AlH3(N(CH3)3) adsorbed on Al/Sc-terminated Al3Sc(111) precovered with 3.0 (Cp) per nm², 2.03 nm² cell by RPBE//rev-vdW-DF2 (remark: the same calculation in rev-vdW-DF2 missed its lab check on clean surfaces; the surface itself rearranges; may include a further rebuilding of the surface) -> E_ad (negative = bound) -0.02 eV
RhCl₃ on the Al/Rh-terminated (110) surface of RhAl at an initial CH₃CH(CH₂)CH₃ coverage of 3.0 nm⁻², 1.01 nm² cell by rev-vdW-DF2 (remark: this method missed its lab check on clean surfaces; the layer rearranges into a higher form than its reference, and a lower one may exist; an adsorbed state may be short-lived; it may split as it lands) -> E_ad (negative = bound) -4.65 eV, change in adsorption energy relative to the clean surface (positive = weaker binding) -0.01 eV
GaMe3 adsorbed on α-cristobalite SiO2(101) with 4.9 Si-H per nm², coverage 0.61 per nm², intact by r2SCAN+rVV10 (remark: not checked against measurements) -> energy of adsorption, negative when adsorption is favorable -0.47 eV
CO adsorbed on Si-terminated IrSi(011) (axes b < a < c) precovered with 2.5 Cl per nm², 1.57 nm² cell by RPBE//rev-vdW-DF2 (remark: the same calculation in rev-vdW-DF2 missed its lab check on clean surfaces) -> E_ad (negative = bound) -1.03 eV, change in adsorption energy relative to the clean surface (positive = weaker binding) 0.05 eV
Ru(Me-amd)2(CO)2 adsorbed on Ru(0001) precovered with 7.5 O per nm², 1.59 nm² cell, Me-amd: N,N'-dimethylacetamidinate by optB88-vdW//rev-vdW-DF2 (remark: the same calculation in rev-vdW-DF2 missed its lab check on clean surfaces) -> E_ad (negative = bound) -3.46 eV, change in adsorption energy relative to the clean surface (positive = weaker binding) 1.15 eV
CF₂ on clean NiO(100), coverage 0.73 per nm², intact by r2SCAN+rVV10 (remark: not checked against measurements; no Hubbard U) -> energy of adsorption, negative when adsorption is favorable -1.84 eV
AlH₃(N(CH₃)₃) adsorbed at the mixed Al–Ni termination of NiAl(110) in the presence of 3.2 pre-adsorbed PF₃ per nm², 0.94 nm² cell by optB88-vdW//rev-vdW-DF2 (remark: the same calculation in rev-vdW-DF2 missed its lab check on clean surfaces) -> E_ad (negative = bound) -2.05 eV, change in adsorption energy relative to the clean surface (positive = weaker binding) -0.22 eV
2,2,6,6-tetramethyl-3,5-heptanedione (enol) adsorbed on hydroxylated anatase TiO2(001), with 4.7 terminal OH per nm², coverage 0.39 per nm², intact by HSE06-D3//r2SCAN+rVV10 (remark: not checked against measurements; the real surface's reconstruction is left out) -> energy of adsorption, negative when adsorption is favorable -1.19 eV
MoO₂Cl₂ adsorbed on hydroxylated m-ZrO₂(001), 7.5 bridging OH nm⁻², coverage 0.93 per nm², intact by ωB97M-V//r2SCAN+rVV10 (remark: not checked against measurements; partly dissociated, with a bond stretched by over 18%; distant slab atoms move, so it may depend on the cell's size) -> energy of adsorption, negative when adsorption is favorable -2.16 eV
Ni(Me-amd)2 adsorbed on Ni/Si-terminated NiSi(111) precovered with 3.9 I per nm², 1.54 nm² cell, Me-amd: N,N'-dimethylacetamidinate by rev-vdW-DF2 (remark: this method missed its lab check on clean surfaces; the surface itself rearranges; the layer rearranges into a higher form than its reference, and a lower one may exist; an adsorbed state may be short-lived; it may split as it lands) -> E_ad (negative = bound) -3.63 eV, change in adsorption energy relative to the clean surface (positive = weaker binding) 1.24 eV
HCHO adsorbed on Mo(110) precovered with 1.7 PhEt per nm², 1.75 nm² cell, PhEt: ethylbenzene by rev-vdW-DF2 (remark: this method missed its lab check on clean surfaces; the search may have missed a lower arrangement of the layer) -> E_ad (negative = bound) -2.37 eV
Rh(acac)(CO)2 adsorbed on Rh(211) precovered with 7.3 CO per nm², 1.78 nm² cell, acac: acetylacetonate by RPBE//rev-vdW-DF2 (remark: the same calculation in rev-vdW-DF2 missed its lab check on clean surfaces) -> E_ad (negative = bound) 1.51 eV
Al(C₂H₅)₃ adsorbate on the Al termination of Al₃Ta(110) with an existing N(CH₃)₂ adlayer (2.9 N(CH₃)₂ nm⁻²), 1.4 nm² cell by rev-vdW-DF2 (remark: this method missed its lab check on clean surfaces; it may split as it lands) -> E_ad (negative = bound) -0.64 eV
Hf(NEtMe)4 adsorbed on bare GaAs(110), coverage 0.55 per nm², intact by ωB97M-V//r2SCAN+rVV10 (remark: the same calculation in r2SCAN+rVV10 missed its lab check) -> energy of adsorption, negative when adsorption is favorable -1.94 eV
CH₄ on CH₃-precovered (4.8 nm⁻²) Si-terminated tetragonal WSi₂(112), 1.24 nm² cell by r2SCAN+rVV10//rev-vdW-DF2 (remark: the same calculation in rev-vdW-DF2 missed its lab check on clean surfaces) -> E_ad (negative = bound) -0.14 eV, change in adsorption energy relative to the clean surface (positive = weaker binding) 0.01 eV
atomic Cl adsorbed on Ni-terminated δ-Ni2Si(100) (axes b < a < c) precovered with 9.6 O per nm², 1.05 nm² cell by r2SCAN+rVV10//rev-vdW-DF2 (remark: the same calculation in rev-vdW-DF2 missed its lab check on clean surfaces; the surface itself rearranges; may include the slab's own magnetism; the layer rearranges into a lower form than its reference; may include a further rebuilding of the surface) -> E_ad (negative = bound) -4.25 eV, change in adsorption energy relative to the clean surface (positive = weaker binding) -0.57 eV
AlH2(iPr-amd) adsorbed on Al/Cu-terminated η2-CuAl(001) (axes b < c < a), iPr-amd: N,N'-diisopropylacetamidinate by RPBE//rev-vdW-DF2 (remark: the same calculation in rev-vdW-DF2 missed its lab check) -> E_ad (negative = bound) -0.49 eV, formation energy (reference phases: Al(s), CH₄(g), NH₃(g), H₂(g)) 7.45 eV
CH₂NH on aluminum-terminated D0₂₃-structured ZrAl₃(110) by RPBE//rev-vdW-DF2 (remark: the same calculation in rev-vdW-DF2 missed its lab check) -> E_ad (negative = bound) -1.08 eV, formation energy relative to CH₄(g), NH₃(g) and H₂(g) 1.38 eV
SiH₃CH₃* on Si-terminated tetragonal MoSi₂(112) with O* preadsorbed at 12.1 nm⁻², 1.24 nm² cell by optB88-vdW//rev-vdW-DF2 (remark: the same calculation in rev-vdW-DF2 missed its lab check on clean surfaces; the surface itself rearranges; the layer has a lower arrangement that the search missed; may include a further rebuilding of the surface) -> E_ad (negative = bound) -0.73 eV
OH/TiO₂-terminated tetragonal SrTiO₃(001) (clean), coverage 0.83 per nm², intact by RPBE-D3//r2SCAN+rVV10 (remark: not checked against measurements; a self-trapped state could be lower; the gap nearly closes, so it's sensitive to the cell and method; the real surface's reconstruction is left out) -> energy of adsorption, negative when adsorption is favorable -2.18 eV
IrCl(CO)₃* on NH-precovered Ir(111), 5.8 NH nm⁻², 1.03 nm² cell by RPBE//rev-vdW-DF2 (remark: the same calculation in rev-vdW-DF2 missed its lab check on clean surfaces; a bond is so stretched that an adsorbate may be little more than its pieces; the layer rearranges into a higher form than its reference, and a lower one may exist) -> E_ad (negative = bound) -0.94 eV
SiHCl3 adsorbed on Si-terminated Mo3Si(110) precovered with 7.4 Br per nm², 1.35 nm² cell by RPBE//rev-vdW-DF2 (remark: the same calculation in rev-vdW-DF2 missed its lab check on clean surfaces) -> E_ad (negative = bound) 0.24 eV
CO adsorbed on fluorinated bixbyite Y₂O₃(111) with 9.3 F per nm², coverage 0.52 per nm², intact by ωB97M-V//r2SCAN+rVV10 (remark: not checked against measurements; one of several forms of this termination) -> energy of adsorption, negative when adsorption is favorable -0.35 eV
trisilylamine adsorbed on hydroxylated monoclinic HfO2(001), with 7.6 bridging OH per nm², coverage 0.95 per nm², intact by rev-vdW-DF2//r2SCAN+rVV10 (remark: not checked against measurements) -> energy of adsorption, negative when adsorption is favorable -0.68 eV